Calculated properties

antifluorite Na2Se [Fm-3m] was studied in PET-OMat-S (machine-learned potential), where its lattice thermal conductivity (κxx + κyy + κzz)/3 at 300 K equals 3.431 W m⁻¹ K⁻¹ and its κl,avg (300 K, no isotope scattering) equals 3.464 W m⁻¹ K⁻¹.

Within LC-ωPBE, SiBiSe₃ [P3̄1m] (in the unit cell of SiBiTe₃) is found to have a theoretical smallest valence-to-conduction band gap at the same k-point of 5.388 eV.

SrZn2Bi2 [P-3m1] was studied in PET-MAD-S 1.6 (machine-learned potential), where its Hill shear modulus equals 12.72 GPa, its VRH Young's modulus equals 34.35 GPa, its C11 equals 72.05 GPa, its C12 equals 19.78 GPa, its C13 equals 23.92 GPa and its C33 equals 64.50 GPa.

Within r2SCAN meta-GGA, GaB₄As₂P₂Sb [P1] is found to have a volumetric mass density of 4.891 g/cm³, an avg. NN distance rNN of 2.067 Å, an a-axis length of 4.974 Å, a unit cell dimension b of 6.036 Å, a c lattice constant of 6.056 Å and a mean separation ⟨d⟩ between phosphorus and its 3 closest neighbors of 1.991 Å.